1. freestanding (001)-oriented tetragonal Hf0.5Zr0.5O2 (P42/nmc) thin film with a thickness of 6 cation layers, indexed on a 3.6 × 3.6 × 5.2 Å cell, Hf and Zr in alternate planes, 2×1 cell, bare: r2SCAN+rVV10 (remark: not checked against measurements; it may have no barrier to the lower form; only metastable) interlayer spacing between cation layers 1 and 2 (numbered from the surface, averaged over both faces) 2.638 Å, interlayer spacing between cation layers 2 and 3 (numbered from the surface, averaged over both faces) 2.612 Å, interlayer spacing between cation layers 3 and 4 (numbered from the surface, averaged over both faces) 2.604 Å
2. isolated slab with 8 metal-atom layers built from bulk ferroelectric Pca21 HfO2 in the (001) orientation, polar axis c, with 2 H2O taken up on each face per 26 Å² cell, faces named by its polarization as cut: r2SCAN+rVV10 (remark: not checked against measurements; the film left that phase as it relaxed, and what it became depends on the search) out-of-plane distance between metal-ion layers 1 and 2, numbered from the positively poled face 2.771 Å, out-of-plane distance between metal-ion layers 2 and 3, numbered from the positively poled face 2.323 Å, out-of-plane distance between metal-ion layers 3 and 4, numbered from the positively poled face 2.821 Å, out-of-plane distance between metal-ion layers 4 and 5, numbered from the positively poled face 2.300 Å, out-of-plane distance between metal-ion layers 5 and 6, numbered from the positively poled face 2.821 Å, out-of-plane distance between metal-ion layers 6 and 7, numbered from the positively poled face 2.317 Å
3. freestanding (100)-oriented tetragonal ZrO2 (P42/nmc) thin film with a thickness of 8 cation layers, indexed on a 3.6 × 3.6 × 5.2 Å cell, at +3% biaxial strain, bare: r2SCAN+rVV10 (remark: not checked against measurements; the film left that phase as it relaxed, and what it became depends on the search) interlayer spacing between cation layers 1 and 2 (numbered from the surface, averaged over both faces) 1.064 Å, interlayer spacing between cation layers 2 and 3 (numbered from the surface, averaged over both faces) 2.511 Å, interlayer spacing between cation layers 3 and 4 (numbered from the surface, averaged over both faces) 1.210 Å, interlayer spacing between cation layers 4 and 5 (numbered from the surface, averaged over both faces) 2.414 Å